Simulation summary

the polar Pca2₁ phase of ZrO2 with 12.5 cat.% V and N on 6.25% of anion sites (stress-free, one quasi-random Zr28V4O60N4 cell, uniform polarization reversal with the polar and spacer layers swapping roles) was studied in r2SCAN meta-GGA (remark: not checked against measurements; the polar phase is strongly distorted; a more distorted form of the stress-free polar phase is lower), where its switching barrier equals 19.9 meV per formula unit, its energy of the reversed state relative to the start, with the dopants left in place equals 19.3 meV per formula unit and its spontaneous polarization (half the charge switched along c) equals 29.0 μC/cm². Within RPBE at r2SCAN's lattice, the B_Ga–Be_i center in wurtzite gallium(III) nitride (P63mc) (charge 0, C1 but nearly Cs symmetry) is found to have a bond length B-N (the shortest at the defect) of 1.441 Å and a mean distance from Be to 2 N neighbours (for the defect's Be) of 1.644 Å. The P_Si–Ti_Hf center in zircon-type hafnium orthosilicate (charge -1, spin 1, about Cs symmetry, nucleus: O with 1 Si at 1.60 Å, 1 Hf at 2.12 Å and 1 Ti at 2.13 Å, 2.13 Å from the atom with the most spin) was studied in HSE06 hybrid DFT, where its principal ¹⁷O hyperfine value (smallest in size) equals 5.11 MHz, its principal ¹⁷O hyperfine value (middle in size) equals 5.57 MHz, its principal ¹⁷O hyperfine value (largest in size) equals 5.66 MHz and its core-polarization part of the isotropic ¹⁷O hyperfine coupling equals 0.15 MHz. Within r2SCAN ΔSCF on r2SCAN+rVV10 geometries, a C atom (in CO; bonded to O, and to 3 Pd of the surface) of reacted W(CO)6 (split into C5O5W (on Pd) and CO (on Pd)) on clean Pd(111) (coverage 0.95 per nm²) (remark: its lab check passed, but had no case like this; other products may be lower) is found to have a core-level C 1s binding energy (from the Fermi level, calibrated to one measured line) of 285.54 eV.